Calculated properties

According to LAK ΔSCF on r2SCAN geometries, a Ga atom (neighbours O at 1.84, 1.89, 2.03 and 2.09 Å; H at 1.62 Å; nearest metal Zn at 2.80 Å; 1.62 Å from the defect) at interstitial H (charge -1; as H on metal; nearest metals Ga at 1.6 Å, Zn at 2.0 Å, Ga at 2.6 Å, Zn at 3.1 Å and In at 3.2 Å) in a-InGaZnO4 at a low density of 5.53 g/cm³ (remark: not checked against measurements; a learned potential made the glass; usually not the lowest form at this charge; without the cell's charged background, about 0.2 eV higher per unit of positive charge) has a core-level Ga 2p binding-energy shift (relative to its element's mean in the defect-free film) of -0.30 eV.
According to r2SCAN ΔSCF, a Ga atom (neighbours O at 1.85, 1.89 and 1.93 Å; H at 1.69 and 1.81 Å; nearest metal Ga at 3.15 Å; 1.57 Å from the defect) at an O vacancy holding two H (charge 0; as two H on metals; the missing O was bonded to 3 Ga; nearest metals Ga at 1.6 Å, Ga at 1.8 Å, Ga at 2.7 Å, Ga at 2.8 Å and Ga at 3.4 Å) in amorphous Ga2O3 (remark: not checked against measurements; a learned potential made the glass) has a core-level Ga 2p binding-energy shift (relative to its element's mean in the defect-free film) of 0.03 eV.
According to r2SCAN ΔSCF, silicon replacing nitrogen in α-gallium nitride (charge -1, atom: Ga with 3 N at 1.96 Å and 1 Si at 2.19 Å, 2.2 Å from the defect) (remark: such values missed their lab check, which had only other elements) has a core-level Ga 2p binding-energy shift (relative to the perfect crystal) of -1.00 eV, an initial-state part of the Ga 2p shift (relative to the perfect crystal) of -0.64 eV and a final-state (screening) part of the Ga 2p shift (relative to the perfect crystal) of -0.36 eV.